| Formula | Space group | Case | Method | Remark | ²⁷Al isotropic hyperfine coupling constant [MHz] | ²⁷Al anisotropic hyperfine constant b (A∥ = a + 2b) [MHz] |
|---|---|---|---|---|---|---|
| wurtzite aluminum nitride | P6<sub>3</sub>mc, hexagonal | Sc–Ti defect pair (Sc<sub>Al</sub>–Ti<sub>Al</sub>), charge -1, spin 1, about Cs symmetry, nucleus: Al with 4 N at 1.86 to 1.90 Å, 2.92 Å from the atom with the most spin, mean of 2 alike | r2SCAN on HSE06 geometries | the isotropic part lacks core polarization | 6.25 | 0.37 |
| alpha-aluminum oxide | - | C–Zn defect pair (C<sub>Al</sub>–Zn<sub>Al</sub>), charge +1, spin 1/2, about C1 symmetry, nucleus: Al with 6 O at 1.86 to 1.96 Å, 1.91 Å from the atom with the most spin | PBEsol on HSE06 geometries | the isotropic part lacks core polarization | -13.7 | 0.67 |
| 4H-SiC | P63mc | Al on Si's site next to Al on Si's site, 4H polytype, charge 0, spin 1, on the quasi-cubic site of Si and the quasi-cubic site of Si, about Cs symmetry, nucleus: Al with 4 C at 1.96 to 2.00 Å, part of the defect, 1.99 Å from the atom with the most spin, mean of 2 alike | HSE06 | the ground state is unsure; probably depends on the cell's size; the isotropic part lacks core polarization | -22.2 | 3.44 |
| HfO2 | Pca21 | Al on Hf's site next to N on O's site, charge +3, spin 1/2, on the O site with 3 Hf at a mean 2.10 Å, about C1 symmetry, nucleus: Al with 4 O at 1.79 to 1.89 Å, 1 N at 1.95 Å and 2 Hf at 2.89 to 2.91 Å, part of the defect, 1.95 Å from the atom with the most spin | HSE06 | the electron may be partly the host's own; the isotropic part lacks core polarization | 31.8 | 5.24 |
| rutile GeO2 | P42/mnm | Al on Ge's site next to a vacancy of O, charge 0, spin 1/2, about C2v symmetry, nucleus: Al with 5 O at 1.77 to 1.86 Å, part of the defect, 3.72 Å from the atom with the most spin | HSE06 | this charge is never the stable one; the isotropic part lacks core polarization | 3.29 | 1.27 |
| disilicon dinitride oxide | Cmc2<sub>1</sub>, orthorhombic | Al–Al defect pair (Al<sub>Si</sub>–Al<sub>Si</sub>), charge +1, spin 3/2, about C1 symmetry, nucleus: Al with 1 O at 1.68 Å and 3 N at 1.80 to 1.90 Å, part of the defect, 1.86 Å from the atom with the most spin | DD-PBE0 on HSE06 geometries | the isotropic part lacks core polarization | -15.8 | 0.26 |
| HfZrO4 | Pc | Al on Hf's site next to La on Zr's site, polar orthorhombic phase, Hf and Zr in alternate (001) planes, charge -1, spin 1/2, about C1 symmetry, nucleus: Al with 5 O at 1.84 to 1.98 Å, part of the defect, 1.87 Å from the atom with the most spin | PBEsol on HSE06 geometries | this charge is never the stable one; the isotropic part lacks core polarization | -8.82 | 1.01 |
| monoclinic zirconium dioxide | - | Al–vacancy defect pair (Al<sub>Zr</sub>–V<sub>O</sub>), charge 0, spin 1/2, on the O site with 3 Zr at a mean 2.09 Å, about C1 symmetry, nucleus: Al with 5 O at 1.84 to 2.02 Å, part of the defect, 4.39 Å from the atom with the most spin | r2SCAN on HSE06 geometries | the isotropic part lacks core polarization | 24.4 | 1.70 |
| cassiterite (tin dioxide) | - | Al–In defect pair (Al<sub>Sn</sub>–In<sub>Sn</sub>), charge -1, spin 1/2, about Cs symmetry, nucleus: Al with 6 O at 1.86 to 2.06 Å, part of the defect, 2.06 Å from the atom with the most spin | HSE06 | the isotropic part lacks core polarization | -14.3 | 1.00 |